Calculated properties

[HSE06-D3(BJ)//r2SCAN+rVV10] hydroxylated hexagonal La2O3(0001), with 10.0 OH per nm², reaction O-H* + HfCp(NMe2)3 → O-Hf(C5H5)(NMe2)2* + HNMe2 (first ligand exchange), 1.20 nm² surface cell (remark: not checked against measurements): overall reaction energy ΔE (isolated reactants → isolated products) = -1.98 eV, E_rxn at the preferred site among those considered (non-interacting reactants to non-interacting products) = -2.22 eV, reaction energy ΔEr before product desorption, referenced to the separated reactants = -2.13 eV, desorption energy of the gas-phase product = 0.15 eV